Compound  System  Method  Remark  Result
pristine surface of amorphous InGaZnO4  N atom (bonded to 2 C and Ta, and to Ga of the surface) of intact adsorbed Ta(NMe2)5, coverage 0.86 per nm²  PBEsol ΔSCF on r²SCAN+rVV10 geometries  not checked against measurements; one small patch, and a learned potential made the glass; partly dissociated, with a bond stretched by over 18%; at best metastable, as a reacted form is lower; a bond of the surface opens  core-level N 1s binding-energy shift (relative to N bonded to 2 C and Ta in gaseous Ta(NMe2)5, a mean over 5 such atoms) 1.24 eV
bare Cu(111) slab  N atom (bonded to 2 C and Zr, and to Cu of the surface; one of 2 alike) of intact adsorbed Zr(NMe2)4, coverage 0.67 per nm²  RPBE ΔSCF on r²SCAN+rVV10 geometries  not checked against measurements  core-level N 1s binding-energy shift (relative to N bonded to 2 C and Zr in gaseous Zr(NMe2)4, after adding the adsorbate-free surface's work function) 0.07 eV
bare Co(0001) slab  N atom (bonded to H, C and N) of intact adsorbed benzotriazole, coverage 1.19 per nm²  PBEsol ΔSCF on r²SCAN+rVV10 geometries  not checked against measurements  core-level N 1s binding-energy shift (relative to N bonded to H, C and N in gaseous benzotriazole, after adding the adsorbate-free surface's work function) -1.42 eV
(110) surface of molybdenum with a 2×1 superstructure of oxygen in threefold hollows at half-monolayer coverage  N atom (in C2H6N; bonded to 2 C, and to 2 Mo of the surface) of reacted HfCp(NMe2)3 (split into C9H17HfN2 (on Mo and O) and C2H6N (on Mo)), coverage 0.89 per nm²  RPBE ΔSCF on r²SCAN+rVV10 geometries  not checked against measurements; other products may be lower  core-level N 1s binding-energy shift (relative to N bonded to 2 C and Hf in gaseous HfCp(NMe2)3, a mean over 3 such atoms, after adding the adsorbate-free surface's work function) 0.48 eV